amorphous InGaZnO4, O atom (bonded to 2 In and 1 Ga; 2.60 Å from the defect) at an O vacancy holding two H (charge 0; as two H on metals; the missing O was bonded to 3 In and 1 Zn; nearest metals Zn at 1.9 Å, In at 2.2 Å, In at 2.2 Å, In at 2.3 Å and Zn at 3.0 Å); DFT-r2SCAN (remark: not checked against measurements; a learned potential made the glass; with the core hole its sign may differ); initial-state chemical shift of the O 1s binding energy from its mean in the defect-free film: -0.19 eV; defect-induced initial-state shift in the O 1s binding energy of the same atom: -0.08 eV